First-principles data

Q: What does BSE on r2SCAN give for Zn4BeS5 (I-4m2)?
A: The linear dichroism in Be K-edge XAS is 14.48 Mb and the BSE core-exciton binding energy of the first Be K-edge peak is 0.3 eV.